{"compound": "La5YO9", "space_group": "R3", "system": "(0001) biaxial strain, ε = +2.4%", "method": "GGA-PBEsol", "m_e* [m₀]": 1.17}
{"compound": "GeBi3SbTe7", "space_group": "P3m1", "method": "GLLB-SC", "m_e* [m₀]": 0.14}
{"compound": "perovskite MgGeO3", "system": "(001) biaxial strain, ε = +1%", "method": "LDA", "m_e* [m₀]": 0.37}
{"compound": "Pb2TiSnO6", "space_group": "P4/mmm", "method": "LDA", "remark": "doubtful", "m_e* [m₀]": 0.67}
{"compound": "Sc3AlN4", "space_group": "R-3m", "system": "-1.5% uniaxial strain parallel to [11-20]", "method": "GGA-PBE", "remark": "doubtful: the gap is so narrow that the bands may be inverted", "m_e* [m₀]": 0.28}
{"compound": "Ta2O5", "space_group": "Cm", "method": "r2SCAN+rVV10", "m_e* [m₀]": 2.39}
{"compound": "TaVO5", "space_group": "P2/m", "system": "+2% biaxial strain in the (001) plane", "method": "GGA-PBE", "remark": "doubtful", "m_e* [m₀]": 1.39}
{"compound": "NaNO2", "space_group": "Imm2", "system": "+1% uniaxial strain along [010]", "method": "GGA-PBE", "m_e* [m₀]": 3.14}
{"compound": "cubic perovskite BaTiO3", "system": "+1.5% uniaxial strain parallel to [001]", "method": "GGA-PBE", "m_e* [m₀]": 0.59, "lab value": "unstrained BaTiO3 (phase not stated): electron mass 10 m_e (smallest effective mass, slightly oxygen-deficient)"}
{"compound": "α-quartz SiO2", "system": "(0001) biaxial strain, ε = -1%", "method": "GGA-PBE", "m_e* [m₀]": 0.50, "lab value": "SiO2 (amorphous): electron mass 0.5 m_e (film, tunnelling effective mass, thermally grown thin oxide, Fowler-Nordheim tunnelling)"}
{"compound": "Si5GeN8", "space_group": "Pm", "method": "GFN1-xTB (tight binding)", "m_e* [m₀]": 0.88}
{"compound": "A-type Y2O3", "system": "external pressure of 5 GPa", "method": "PBE+SOC", "m_e* [m₀]": 0.81}
{"compound": "Ca2SrTi3O9", "space_group": "Amm2", "system": "-3% uniaxial strain parallel to [100]", "method": "GGA-PBE", "m_e* [m₀]": 0.69}
{"compound": "Li2W2O7", "space_group": "P-1", "system": "(001) biaxial strain, ε_∥ = +2%, ε_⊥ = 0", "method": "r²SCAN", "m_e* [m₀]": 3.62}
{"compound": "α-ZrNBr", "method": "vdW-DF2", "m_e* [m₀]": 0.53}
{"compound": "SnSiO4", "space_group": "C2", "system": "uniaxial ε_[001] = +3%, ε_⊥ = 0", "method": "GGA-PBEsol", "m_e* [m₀]": 0.66}